Simulation summary

Crystal; Space group; Case; Method; Result
CsRbLa2O4; P-6m2, #187; (11-20)-oriented surface, film thickness 5.6 Å; HSE06; electron affinity (EA) 0.82 eV
Zn2SnSe3S; Cm, #8; -; HSEsol; median energy of optical transitions 6.006 eV